{"compound": "amorphous Ga-Zn oxide (Ga:Zn = 1:2)", "system": "O atom (bonded to 1 Ga and 2 Zn; 3.24 Å from the defect) at an O vacancy holding one H (charge +1; as H on metal; the missing O was bonded to 2 Ga and 2 Zn; nearest metals Ga at 1.7 Å, Zn at 2.5 Å, Zn at 2.7 Å, Zn at 3.4 Å and Ga at 3.6 Å)", "method": "HSE06 on r2SCAN geometries", "remark": "such values missed their lab check; a learned potential made the glass; includes a lasting rearrangement of the glass", "quadrupole coupling C_Q of ¹⁷O [MHz]": 2.78}
{"compound": "gas-phase reaction SiMe(NMe2)3 + HF → SiMeF(NMe2)2 + HNMe2", "method": "transition-state theory on r2SCAN-D4//PBE0-D3(BJ)", "remark": "not checked against measurements; the barrier from the reactants' complex may be much higher", "log10 of the rate per molecule in s⁻¹ under 100 Pa of the co-reactant (200 °C)": 0.5, "log10 of the rate per molecule in s⁻¹ under 100 Pa of the co-reactant (300 °C)": 0.7, "log10 of the rate per molecule in s⁻¹ under 100 Pa of the co-reactant (400 °C)": 0.9}
{"compound": "alpha-quartz O2Si", "system": "silicon self-interstitial (Si_i), net magnetization 0 μB (q = +2), 1 μB (q = +1), metastable geometry for q = +2", "method": "r²SCAN", "remark": "one vibration describes it poorly; the carrier changes its orbital on the way; such barriers missed their lab check, and real ones can be far lower", "Marcus capture barrier (electron capture at charge +2) [eV]": 0.25, "classical capture barrier from the configuration-coordinate curves (hole capture at charge +1) [eV]": 0.08, "Marcus capture barrier (hole capture at charge +1) [eV]": 0.02}
{"compound": "4-layer stack of BN in Ab Bc Ca Ac stacking", "system": "stacking order: bottom → top, anions: uppercase", "method": "rev-vdW-DF2", "remark": "not checked against measurements", "lattice constant (fixed at the lone layer's) [Å]": 2.509, "interlayer binding energy (per interface) [meV/Å²]": 21.07, "electrostatic potential step (vacuum above minus below) [mV]": 279.3, "out-of-plane 2D polarization (positive upward) [pC/m]": 2.473}
{"compound": "GaInO4Zn", "space_group": "P2/m, monoclinic", "system": "vacancy on the zinc sublattice (V_Zn), ordered cation arrangement, net magnetization 1 μB (q = +1), 0 μB (q = 0)", "method": "DD-r2SCAN", "remark": "one charge is never the lowest (negative U)", "transition level above valence band (+1/0) [eV]": 1.86, "transition level below conduction band (+1/0) [eV]": 2.22}
{"compound": "clean Mo(110) surface", "system": "reaction Mo(NMe2)4 → C8H23MoN4* + H* (by C-H scission; Mo(NMe2)4 = tetrakis(dimethylamido)molybdenum) at a full inhibitor layer of bis(dimethylamino)dimethylsilane (bound by SiMe2(NMe2)2 → SiC6H17N2* + ½ H2; 2.0 per nm²), in-plane cell area 1.54 nm²", "method": "optB88-vdW//r2SCAN+rVV10", "remark": "not checked against measurements; a product has no bond to the surface, and might desorb; the inhibitors move aside, over an unknown barrier", "reaction energy (from the separated reactants to the adsorbed products) [eV]": -0.11}
{"compound": "clean W(110) surface", "system": "tetrakis(dimethylamido)molybdenum adsorbed on a full inhibitor layer of aniline (bound by aniline → C6H6N* + ½ H2; 2.0 per nm²), less one molecule per cell,, in-plane cell area 1.48 nm²", "method": "transition-state theory on optB88-vdW//r2SCAN+rVV10", "remark": "not checked against measurements; with estimated vibrations", "Arrhenius activation energy of molecular desorption (250 °C) [eV]": 2.41, "log10 of the rate constant of molecular desorption in s⁻¹ (150 °C)": -5.6, "log10 of the rate constant of molecular desorption in s⁻¹ (250 °C)": -0.1, "log10 of the rate constant of molecular desorption in s⁻¹ (350 °C)": 3.6}
{"compound": "H abstraction from adsorbed AlH3(N(CH3)3), giving AlH2(N(CH3)3)* + H*, on Rh(111)", "method": "optB88-vdW//rev-vdW-DF2", "remark": "this method puts whole depositions too far uphill", "reaction energy (each species adsorbed separately) [eV]": -0.08}
{"compound": "bare TiN(100) against amorphous SiO2 terminated by 4.1 OH per nm²", "system": "initial uptake of bis(cyclopentadienyl)ruthenium after the inhibitor (dimethylamino)trimethylsilane (100 Pa; a layer with a one-molecule gap in each cell wherever it stays), P_prec = 10 Pa", "method": "transition-state theory on r2SCAN+rVV10 (no better than guessing on published processes)", "remark": "this method missed its lab check on sticking probabilities; first steps on ideal surfaces, not a film's selectivity; one patch of a glass that a learned potential made; the limits are for a further step that takes 1 s or no time; the slab has a lower form; this approach missed its lab check on selectivity; uptake on SiO2 may be too high; uptake on TiN(100) may be too high", "lower limit of log10 of the uptake rate on TiN(100) over that on SiO2 (150 °C)": 11.9, "lower limit of log10 of the uptake rate on TiN(100) over that on SiO2 (250 °C)": 9.6, "upper limit of log10 of the uptake rate on TiN(100) over that on SiO2 (150 °C)": 17.9, "upper limit of log10 of the uptake rate on TiN(100) over that on SiO2 (250 °C)": 14.5}
{"compound": "SiH2⁻ formation by DEA to SiH2·THF with loss of THF in the gas phase", "system": "thf: tetrahydrofuran", "method": "PBE0-D3(BJ)//ωB97X-D3(BJ)", "remark": "not checked against measurements", "thermochemical threshold energy at 0 K [eV]": -0.25}
{"compound": "a free-standing (100) film of 5 cation layers cut from rock salt (Fm-3m) AlN", "system": "bare", "method": "HSE06 on r2SCAN+rVV10 geometries", "remark": "not checked against measurements", "surface energy (mean of both faces) [J/m2]": 1.49, "energy relative to the bulk wurtzite (P63mc) phase [meV per cation]": 615.1, "energy of the crystal that it was cut from relative to the bulk wurtzite (P63mc) phase [meV per cation]": 313.3, "magnitude of the difference between its faces' vacuum levels [eV]": 0.00}
{"compound": "amorphous Si2N2O terminated with 1.7 NH2, 3.4 OH and 3.4 NH groups per nm²", "system": "etch step (*N)(*O)2Si(NH2) + HF(g) + H2O(g) → (*N)(*O)2SiF + H2O(g) + NH3(g) (HF replacing NH2, with H2O as the proton's relay), reacting Si: initial d(Si-O) = 1.63, 1.64 Å, d(Si-N) = 1.71, 1.72 Å, 1.71 Å bond broken, 1.18 nm² supercell", "method": "RPBE//r2SCAN+rVV10", "remark": "not checked against measurements; its edge-sharing tetrahedra may be unusually reactive; one patch of a glass that a learned potential made; one site of one small amorphous model; the surface is metastable, as it has a lower form", "reaction energy (from the separated reactants to the separated products) [eV]": -0.94, "reaction energy (from the separated reactants to the adsorbed products, before desorption) [eV]": -1.41, "desorption energy of both gaseous products [eV]": 0.47}